Computed values

compound	case	functional	remark	result
a-In–Ga–Zn–O with cation ratio In:Ga:Zn = 1:3:2	Zn atom (neighbours O at 1.90, 1.94, 2.00 and 2.03 Å; nearest metal Ga at 2.87 Å; 4.66 Å from the defect) at an O vacancy (charge +1; the missing O was bonded to 3 Ga; nearest metals Ga at 1.7 Å, Ga at 1.8 Å, Ga at 1.9 Å, Zn at 3.5 Å and Zn at 3.5 Å)	HSE06 on r²SCAN geometries	a learned potential made the glass; this form is never the stable one in HSE06	net s spin on the atom (in its PAW sphere) 0.004 electrons; net p spin on the atom (in its PAW sphere) 0.003 electrons; net d spin on the atom (in its PAW sphere) 0.002 electrons
amorphous Ga2O3	H atom (neighbours Ga at 1.71 Å (which has 3 O), Ga at 1.74 Å (4 O); nearest O at 2.50 and 2.58 Å) at an O vacancy holding one H (charge 0; as H on metal; the missing O was bonded to 3 Ga; nearest metals Ga at 1.8 Å, Ga at 1.8 Å, Ga at 1.9 Å, Ga at 3.1 Å and Ga at 3.7 Å)	HSE06 on r²SCAN geometries	a learned potential made the glass; this form is never the stable one in HSE06	net s spin on the atom (in its PAW sphere) 0.000 electrons
amorphous In-Zn-O with In:Zn = 1:3	Zn atom (neighbours O at 1.91, 1.98, 1.99 and 2.05 Å; H at 2.24 Å; nearest metal Zn at 2.70 Å; 2.24 Å from the defect) at interstitial H (charge 0; as H on metal; nearest metals Zn at 1.7 Å, Zn at 2.0 Å, Zn at 2.2 Å, Zn at 2.7 Å and Zn at 2.8 Å)	HSE06 on r²SCAN geometries	a learned potential made the glass; the structure isn't a minimum in HSE06; this form is never the stable one in HSE06	net s spin on the atom (in its PAW sphere) -0.004 electrons; net p spin on the atom (in its PAW sphere) -0.004 electrons; net d spin on the atom (in its PAW sphere) 0.004 electrons
low-density amorphous structure of InGaZnO4 at 5.53 grams per cubic centimetre	H atom (neighbours Ga at 1.55 Å (which has 3 O); nearest O at 2.73 and 2.74 Å) at an O vacancy holding one H (charge 0; as H on metal; the missing O was bonded to 2 In and 1 Ga; nearest metals Ga at 1.7 Å, In at 2.6 Å, Ga at 2.9 Å, Zn at 3.2 Å and Ga at 3.5 Å)	LAK on r²SCAN geometries	a learned potential made the glass; it may ionize in a larger cell; this form is never the stable one in HSE06	net s spin on the atom (in its PAW sphere) 0.004 electrons
amorphous Ga-Zn-O with Ga:Zn = 1:2	Zn atom (neighbours O at 1.92, 1.99, 2.02 and 2.04 Å; H at 1.74 Å; nearest metal Zn at 2.82 Å; 1.74 Å from the defect) at interstitial H (charge 0; as H on metal; nearest metals Zn at 1.7 Å, Zn at 1.8 Å, Zn at 1.9 Å, Zn at 2.8 Å and Zn at 3.5 Å)	DFT-r2SCAN	a learned potential made the glass; the structure isn't a minimum in HSE06; this form is never the stable one in HSE06	net s spin on the atom (in its PAW sphere) -0.007 electrons; net p spin on the atom (in its PAW sphere) -0.006 electrons; net d spin on the atom (in its PAW sphere) 0.057 electrons
amorphous In-Ga-Zn oxide (In:Ga:Zn = 1:1:4)	Zn atom (neighbours O at 1.90, 1.94 and 2.07 Å; nearest metal Zn at 2.76 Å; 1.7 Å from the defect) at an O vacancy (charge +1; the missing O was bonded to 1 In and 3 Zn; nearest metals Zn at 1.7 Å, Zn at 1.7 Å, Zn at 1.9 Å, In at 2.4 Å and Ga at 3.6 Å)	HSE06 on r²SCAN geometries	a learned potential made the glass; this form is never the stable one in HSE06	net s spin on the atom (in its PAW sphere) 0.017 electrons; net p spin on the atom (in its PAW sphere) 0.030 electrons; net d spin on the atom (in its PAW sphere) 0.020 electrons
amorphous Ga-Zn-O with Ga:Zn = 2:1	Ga atom (neighbours O at 1.84, 1.85, 1.85 and 1.90 Å; nearest metal Ga at 3.03 Å; 4.43 Å from the defect) at an O vacancy (charge +1; the missing O was bonded to 3 Ga; nearest metals Ga at 1.5 Å, Ga at 2.0 Å, Ga at 2.9 Å, Zn at 3.4 Å and Ga at 3.5 Å)	DFT-r2SCAN	a learned potential made the glass; this form is never the stable one in HSE06	net s spin on the atom (in its PAW sphere) 0.003 electrons; net p spin on the atom (in its PAW sphere) 0.004 electrons; net d spin on the atom (in its PAW sphere) 0.002 electrons
a-In–Ga–Zn–O with cation ratio In:Ga:Zn = 3:1:2	In atom (neighbours O at 2.14, 2.16, 2.18, 2.30, 2.39 and 2.54 Å; nearest metal In at 3.04 Å; 4.88 Å from the defect) at an O vacancy (charge +1; the missing O was bonded to 3 In and 1 Ga; nearest metals In at 2.0 Å, In at 2.2 Å, In at 2.3 Å, Ga at 2.9 Å and Zn at 3.2 Å)	DFT-r2SCAN	a learned potential made the glass; this form is never the stable one in HSE06	net s spin on the atom (in its PAW sphere) 0.002 electrons; net p spin on the atom (in its PAW sphere) 0.000 electrons; net d spin on the atom (in its PAW sphere) 0.000 electrons